Computed values

Rb₂Ce₂MgSe₆ (#12)
functional: r²SCAN+rVV10
field gradient Vzz (Mg): -0.22 ×10²¹ V/m²
field gradient's asymmetry (Mg): 0.35
quadrupole coupling size (Mg): 1.06 MHz
highest NQR line (Mg): 0.310 MHz

Y₂HfNiCu₂Al₃ (#38)
functional: DFT (r2SCAN)
field gradient Vzz (Y): -3.09 ×10²¹ V/m²
field gradient's asymmetry (Y): 0.80
field gradient Vzz (Hf): -6.29 ×10²¹ V/m²
field gradient's asymmetry (Hf): 0.39
quadrupole coupling size (Hf): 512 MHz
highest NQR line (Hf): 108 MHz

Cs2LiTaSe4 (Fddd)
functional: r²SCAN+rVV10
field gradient Vzz (Se): 1.21 ×10²¹ V/m²
field gradient's asymmetry (Se): 0.88

C₁₂H₁₀CdCl₂N₂O₆ (#14)
functional: r²SCAN+rVV10
field gradient Vzz (Cl): 36.0 ×10²¹ V/m²
field gradient's asymmetry (Cl): 0.11
quadrupole coupling size (Cl): 71.2 MHz
highest NQR line (Cl): 35.7 MHz

calcium orthoborate (#2)
functional: DFT (r2SCAN)
field gradient Vzz (B): 2.70 ×10²¹ V/m²
field gradient's asymmetry (B): 0.19
quadrupole coupling size (B): 2.65 MHz
highest NQR line (B): 1.33 MHz

Ti₆NbCo₅ (#71)
functional: DFT (r2SCAN)
field gradient Vzz (Nb): 1.89 ×10²¹ V/m²
field gradient's asymmetry (Nb): 0.44
quadrupole coupling size (Nb): 14.7 MHz
highest NQR line (Nb): 2.40 MHz

La₂RhPd₃Ge₄ (#115)
functional: DFT (r2SCAN)
field gradient Vzz (La): 2.59 ×10²¹ V/m²
field gradient's asymmetry (La): 0.65
quadrupole coupling size (La): 12.9 MHz
highest NQR line (La): 2.64 MHz
field gradient Vzz (Rh): -2.63 ×10²¹ V/m²
field gradient's asymmetry (Rh): 0.00

Mg₅Rh₂ZnIn₂ (#127)
functional: DFT (r2SCAN)
field gradient Vzz (Rh): 2.51 ×10²¹ V/m²
field gradient's asymmetry (Rh): 0.46
field gradient Vzz (Zn): -4.33 ×10²¹ V/m²
field gradient's asymmetry (Zn): 0.00
quadrupole coupling size (Zn): 12.8 MHz
highest NQR line (Zn): 3.83 MHz

SrInSi (#12)
functional: DFT (r2SCAN)
field gradient Vzz (Sr): 1.57 ×10²¹ V/m²
field gradient's asymmetry (Sr): 0.42
quadrupole coupling size (Sr): 11.5 MHz
highest NQR line (Sr): 1.90 MHz
field gradient Vzz (In): 7.62 ×10²¹ V/m²
field gradient's asymmetry (In): 0.12

CsRbPdSe₂ (#44)
functional: r²SCAN+rVV10
field gradient Vzz (Cs): 8.84 ×10²¹ V/m²
field gradient's asymmetry (Cs): 0.44
quadrupole coupling size (Cs): 0.733 MHz
highest NQR line (Cs): 0.154 MHz
field gradient Vzz (Rb): 4.42 ×10²¹ V/m²
field gradient's asymmetry (Rb): 0.60

HgCdNiF₆ (#163)
functional: r²SCAN+U
field gradient Vzz (F): -8.60 ×10²¹ V/m²
field gradient's asymmetry (F): 0.41

Ba₂Y₂O₅ (#12)
functional: DFT (r2SCAN)
field gradient Vzz (Ba): 8.11 ×10²¹ V/m²
field gradient's asymmetry (Ba): 0.28
quadrupole coupling size (Ba): 46.3 MHz
highest NQR line (Ba): 23.4 MHz
field gradient Vzz (Y): 2.66 ×10²¹ V/m²
field gradient's asymmetry (Y): 0.27

Y₂NiPt₄Ga₃ (#115)
functional: DFT (r2SCAN)
field gradient Vzz (Y): 3.98 ×10²¹ V/m²
field gradient's asymmetry (Y): 0.07
field gradient Vzz (Ni): -3.20 ×10²¹ V/m²
field gradient's asymmetry (Ni): 0.00
quadrupole coupling size (Ni): 12.5 MHz
highest NQR line (Ni): 6.26 MHz

Li₄ZnSeO₆ (#5)
functional: DFT (r2SCAN)
field gradient Vzz (Zn): 3.16 ×10²¹ V/m²
field gradient's asymmetry (Zn): 0.44
quadrupole coupling size (Zn): 9.33 MHz
highest NQR line (Zn): 2.70 MHz
field gradient Vzz (Se): -1.00 ×10²¹ V/m²
field gradient's asymmetry (Se): 0.51

Y6ZnS4 (Cmcm)
functional: DFT (r2SCAN)
field gradient Vzz (Zn): 1.63 ×10²¹ V/m²
field gradient's asymmetry (Zn): 0.78
quadrupole coupling size (Zn): 4.80 MHz
highest NQR line (Zn): 1.32 MHz

Ag₃Au₂In (#15)
functional: DFT (r2SCAN)
field gradient Vzz (In): 4.13 ×10²¹ V/m²
field gradient's asymmetry (In): 0.58
quadrupole coupling size (In): 77.1 MHz
highest NQR line (In): 12.5 MHz